Computed values

We ran r2SCAN, against HSE06's band edges on Li on the Zn site in Cs8Zn11GeS16 [P1] and found that its acceptor transition level relative to the valence band maximum is 1.24 eV and its energy separation between the deepest defect level and the nearest band edge is 1.24 eV.